Computed values

LDA (VWN) predicts that N substituting for C in Si4GeC3 (space group P-43m) (16.7% N) has an electronic density of states near the Fermi level (within about 0.4 eV) of 0.076 states/eV per atom.
LDA gives C2 Cd1 Sn1 Zr4 (space group P-6m2) an electronic density of states near the Fermi level (within about 0.4 eV) of 0.486 states/eV per atom.
PBE+D2 predicts that Cd4 Mg2 S3 Se3 (space group P-3m1) (remark: doubtful) has an electronic density of states near the Fermi level (within about 0.4 eV) of 0.082 states/eV per atom.
PBEsol gives Mo1 N5 Ti4 (space group C2/m) an electronic density of states near the Fermi level (within about 0.4 eV) of 0.411 states/eV per atom.
LDA predicts that a neutral missing gallium atom (site 3 of 4) in As1 Ga4 Sb3 (space group R3m) (32-atom cell) has an electronic density of states near the Fermi level (within about 0.4 eV) of 0.235 states/eV per atom.
PBE+D3(BJ) gives In7Bi (space group P-6m2) an electronic density of states near the Fermi level (within about 0.4 eV) of 0.518 states/eV per atom.
optB86b-vdW predicts that a platinum atom occupying a copper lattice site in Au3 Cu1 (space group Cmmm) (12.5% Pt) has an electronic density of states near the Fermi level (within about 0.4 eV) of 0.288 states/eV per atom.
PW91 gives a neutral missing titanium atom in Nb1 Si4 Ti1 (space group F222) (36-atom cell) an electronic density of states near the Fermi level (within about 0.4 eV) of 0.324 states/eV per atom.
PBEsol predicts that Ba2AlSb (space group Amm2) (remark: doubtful: the average over energy may be far from the value at the Fermi level itself, and can even change the other way) has an electronic density of states near the Fermi level (within about 0.4 eV) of 0.659 states/eV per atom.
PBEsol predicts that Fe substituting for Cu in Cu3Sn (space group P63/mmc) (1 in 18) has an electronic density of states near the Fermi level (within about 0.4 eV) of 0.361 states/eV per atom, a spin polarization near the Fermi level of -22.85 %, a total magnetic moment per cell of 2.568 μB and a maximum local spin moment of 2.249 μB.
r2SCAN gives a neutral missing zirconium atom in Hf2 Se3 Te3 Zr1 (space group P3m1) (36-atom cell) an electronic density of states near the Fermi level (within about 0.4 eV) of 0.209 states/eV per atom.
r2SCAN predicts that the (11-20) face of nickeline (NiAs) (5.5 Å film) has an electronic density of states near the Fermi level (within about 0.4 eV) of 0.581 states/eV per atom.
r2SCAN predicts that C3 Hf2 Ti1 (space group I4/mmm) has an electronic density of states near the Fermi level (within about 0.4 eV) of 0.128 states/eV per atom.
PBE predicts that a neutral missing iridium atom in In1 Ir1 Li2 (space group F-43m) (32-atom cell) has an electronic density of states near the Fermi level (within about 0.4 eV) of 0.346 states/eV per atom.
PBEsol gives Ni3 Pt2 Ru1 (space group C2/m) an electronic density of states near the Fermi level (within about 0.4 eV) of 1.530 states/eV per atom, a spin polarization near the Fermi level of -16.79 % and a maximum local spin moment of 0.527 μB.
revPBE predicts that a gallium atom occupying a silicon lattice site (next to 4 C) in C1 Ge1 Si2 (space group P3m1) (25% Ga) has an electronic density of states near the Fermi level (within about 0.4 eV) of 0.143 states/eV per atom.